HSE06 predicts that Br incorporated on the Se sublattice in Th2Se5 (Pbcn) (4c (0, 0.75, 0.25)) (remark: further charges may be stable) has a (+/0) charge transition level above the VBM of 1.36 eV and a (+/0) charge transition level below the CBM of 0.00 eV.